Calculated properties

SrSn4 (Cmcm), (110) surface, 13.7 Å film; r2SCAN+SOC (remark: doubtful: it includes the strain energy of another functional's geometry); surface energy γ: 0.47 J m⁻²
Al4 Cr1 Hf1(001) (#51), t_film = 6.6 Å; HSE12 (remark: doubtful: it includes the strain energy of another functional's geometry); surface energy γ: 0.79 J m⁻²
Mo1 Ti1 V2(110) (#216), t_film = 6.5 Å; GGA-PBEsol; surface energy γ: 2.50 J m⁻²
SrV3O8 (C2/m), (110) surface, 9.3 Å film; HSE (remark: doubtful: it includes the strain energy of another functional's geometry); surface energy γ: 0.94 J m⁻²
Ca2Pd2Bi (C2/c), (100) surface, 14.6 Å film; r2SCAN+SOC (remark: doubtful: it includes the strain energy of another functional's geometry); surface energy γ: 0.81 J m⁻²
SnNi2Se3 (P-3m1), (0001) surface, 15.2 Å film; MACE-MPA-0 (machine-learned potential); surface energy γ: 0.21 J m⁻²
tricobalt boride(100) (#62), t_film = 12.7 Å; r²SCAN; surface energy γ: 2.87 J m⁻²
Ag1 Ti2(100) (#139), t_film = 5.8 Å; HSEsol (remark: doubtful: it includes the strain energy of another functional's geometry); surface energy γ: 2.17 J m⁻²
Sc5SnTe5 (C2/m), (100) surface, 6.1 Å film; vdW-DF-C09 (remark: doubtful: it includes the strain energy of another functional's geometry); surface energy γ: 1.33 J m⁻²
stannite-type Cu₂HgSiTe₄(100), t_film = 15.2 Å; BEEF-vdW (remark: doubtful: it includes the strain energy of another functional's geometry); surface energy γ: 0.32 J m⁻²
Y3Zn2Si4 (C2/m), (010) surface, 8.1 Å film; vdW-DF2 (remark: doubtful: it includes the strain energy of another functional's geometry); surface energy γ: 0.81 J m⁻²
Co4 Fe4 Ni5(100) (#87), t_film = 13.4 Å; MEAM (force field); surface energy γ: 2.27 J m⁻²
RhCu2 (P-3m1), (0001) surface, 6.3 Å film; SevenNet-l3i5 (machine-learned potential); surface energy γ: 1.39 J m⁻²
Cd3 O2 S1(010) (#9), t_film = 17.0 Å; GGA-PBEsol; surface energy γ: 0.56 J m⁻²
As2 Co1 O6(101̄1) (#162), t_film = 12.1 Å; GGA-PBEsol (remark: not the ground state); surface energy γ: 0.90 J m⁻²
Bi1 Pd4 Pt4(100) (#139), t_film = 8.5 Å; GGA-PBEsol; surface energy γ: 1.85 J m⁻²